(001)-oriented EuO surface [Fm-3m], 9.9 Å film
functional: DFT-PBEsol
mean NN distance: 2.396 Å
geometric slab thickness excluding atomic radii: 7.444 Å
shortest interatomic contact: 2.389 Å

Ga3TeSeS, sheet
functional: DFT-PBE
electron affinity χ: 4.0 eV

WZ InP, neutral phosphorus interstitial (P_{i}), 36-atom cell
functional: DFT-PBEsol
remark: doubtful: the moment doesn't fit the electron count, so bands are partly filled on this k-mesh
net spin magnetization integrated over the cell: 0.674 μB
maximum local spin moment: 0.092 μB

CdMnTe2 [P3m1], (11-20) surface, 4.5 Å film
functional: DFT-PBE
remark: not the ground state
ionisation energy: 5.0 eV

Sb2Se3 [Pnma], two-dimensional crystal, 2 layers
functional: HSE06@PBE
electron affinity χ: 4.0 eV
expt.: Sb2Se3 (Pnma): electron affinity 4.15 eV

(100)-oriented ordered Hf0.5Ti0.5N surface [P4/nmm], 9.4 Å film
functional: rev-vdW-DF2
calculated band gap E_g: 0.0 eV

SnHfS2Se2 [P3m1], antimony dopant on a selenium site (Sb_{Se}) (next to 3 Hf), 25% Sb
functional: PBE+D3(BJ)
calculated energy separation between the highest filled and lowest empty states: 0.000 eV

AlInCdO4 [R3m]
functional: DFT-PBE
formation enthalpy: -1.9 eV atom⁻¹

(11-20)-oriented ordered HgS0.5Se0.5 surface [P3m1], 10.6 Å film
functional: DFT-PBEsol
electron affinity χ: 4.9 eV

Al3Cu2 [P-3m1], neutral hydrogen interstitial (H_{i}), 30-atom cell
functional: DFT-PBE
mean density of states in a window of roughly ±0.4 eV centred on E_F: 0.276 states/eV per atom

(110)-oriented GaPdLi2 surface [F-43m], 8.5 Å film
functional: DFT (LDA)
workfunction: 4.1 eV

V2CdMnO7 [C2]
functional: PBEsol+U
remark: not the ground state
maximum local spin moment: 4.262 μB

ScAlO3 [R3c]
functional: MACE-MPA-0 (machine-learned potential)
B_0: 180 GPa
expt.: ScAlO3 (orthorhombic perovskite, Pnma): bulk modulus 218 GPa (298 K)

CuCo [P-3m1]
functional: DFT-PBE
formation enthalpy: 0.0 eV atom⁻¹

ZrV [Pm-3m], neutral zirconium monovacancy (v_{Zr}), 32-atom cell, Zr-rich
functional: PET-OMat-S (machine-learned potential)
E_f: 2.6 eV

(010)-oriented CoFe3 surface [Cmmm], 4.0 Å film
functional: DFT-PBEsol
spin polarisation near the Fermi level: -55.55 %
maximum local spin moment: 2.681 μB

(0001)-oriented W4Ti surface [R-3m], 9.2 Å film
functional: revPBE
workfunction: 3.5 eV

wurtzite ZnO [P63mc], (10-10) surface, 5.7 Å film
functional: MACE-MPA-0+D3(BJ) (machine-learned potential)
specific surface energy: 1.1 J/m²

MnO2 [P4_2nm], hydrogen dopant on an oxygen site (H_{O}), 1 in 24
functional: DFT-PBE
net spin magnetization integrated over the cell: 0.948 μB
maximum local spin moment: 2.601 μB

GeSi2 [Cm], neutral germanium interstitial (Ge_{i}), 36-atom cell, Ge-rich
functional: MACE-MPA-0 (machine-learned potential)
E_f: 2.6 eV

GaInSSe [R3m], two-dimensional crystal, 1 layer
functional: PBE0@PBE
calculated lowest direct bandgap: 2.902 eV

GaTe, two-dimensional crystal
functional: BLYP
electron affinity χ: 3.5 eV

AlTiPr2O6 [R-3]
functional: MACE-MPA-0 (machine-learned potential)
shear sound speed (polycrystalline): 2.110 km/s
Θ_D (elastic): 314.9 K

In4HgMgS8 [F-43m], gold dopant on a mercury site (Au_{Hg}), 1 in 4
functional: DFT-r2SCAN
substitution energy: 1.4 eV